Calculated properties

At the PET-MAD-S 1.6 (machine-learned potential) level, BaMgBiF in P4/nmm shows an elastic constant C44 of 24.80 GPa, a Poisson's ratio (Hill average) of 0.256, a longitudinal speed of sound in a polycrystal of 3.322 km/s, a transverse speed of sound in a polycrystal of 1.904 km/s and an elastic Debye temperature of 210.0 K.